DFT results

HSE predicts that La2Rh4FeBi3 intermetallic (P-4m2) (remark: not the ground state) has a total magnetic moment per atom of 0.27 Bohr magnetons per atom.
rVV10 predicts that CoMnO2F2 (Cmmm) (remark: not the ground state) has a total magnetic moment per atom of 0.96 Bohr magnetons per atom.
r²SCAN gives C4H12Br4FeAs (F-43m) a total magnetic moment per atom of 0.23 Bohr magnetons per atom.
GGA-PBEsol gives Nb4RuCo4Ni intermetallic (P4/mmm) (remark: doubtful) a total magnetic moment per atom of 0.28 Bohr magnetons per atom.
r2SCAN+D3(BJ) predicts that ReW3S7Te (P3m1) has a total magnetic moment per atom of 0.05 Bohr magnetons per atom.
rev-vdW-DF2 gives V2Sn3S3Se7 (P3m1) (at the lattice parameters of V2Pt3S3Se7) a total magnetic moment per atom of 0.16 Bohr magnetons per atom.
GGA-PBEsol gives TiMoCo8Al2 intermetallic (P3m1) a total magnetic moment per atom of 0.25 Bohr magnetons per atom.
GGA-PBEsol gives Fe6Si (iron silicide) (R-3m) a total magnetic moment per atom of 1.67 Bohr magnetons per atom.
HISS gives YMnFeGe2 (I-4m2) a total magnetic moment per atom of 1.21 Bohr magnetons per atom.
PBEsol+SOC predicts that SnV2S5Te (P3m1) ((0001)-plane biaxial strain: +1.5%) has a total magnetic moment per atom of 0.16 Bohr magnetons per atom.
HSE predicts that KIn2TiCl6 (potassium indium titanium chloride) (R3) (uniaxial strain ∥ [1-100]: -3%) has a total magnetic moment per atom of 0.10 Bohr magnetons per atom.
LDA gives RuFe3Zn4 intermetallic (P4/mmm) a total magnetic moment per atom of 0.88 Bohr magnetons per atom.